Crystal & Space group & Theory & Result \\
\hline
C14H16S4 & P-1 & r2SCAN+rVV10 & effective mass of holes at 4° to the b-axis 1.2 m_e; valence-band hole effective mass at an angle of 4° to a 6.0 m_e; hole effective mass m_h* normal to the (001) plane 48 m_e \\
triclinic PdHg2TlBr8 & P-1 & r2SCAN+rVV10 & hole effective mass m_h* at 12° from the b* axis 2.4 m_e; hole mass 8° off the ab-plane normal 3.7 m_e; valence-band hole effective mass at an angle of 13° to a 10 m_e \\